| compound | system | theory | mean Bader charge of Ti [e] | mean Bader charge of Hf [e] | mean Bader charge of O [e] |
|---|---|---|---|---|---|
| polar orthorhombic (Pca21) HfO2 with Ti on 12.5% of the cation sites | (001) film at 0% biaxial strain, one quasi-random Hf28Ti4O64 cell | r2SCAN+rVV10 | 2.36 | 2.73 | -1.34 |